{"formula": "(0001)-oriented KAg surface", "sg": "R-3m", "xc": "r2SCAN+rVV10", "work function [eV]": 2.18}
{"formula": "(01-18)-oriented Ti3WC4 surface", "sg": "R-3m", "xc": "r2SCAN", "work function [eV]": 3.96}